Computed values

Cd2SeS (space group P3m1) by DFT-HSE06 → atomic volume 27.2 Å³/atom
AlZrSb₂ (space group Amm2) by DFT-r2SCAN → atomic volume 23.0 Å³/atom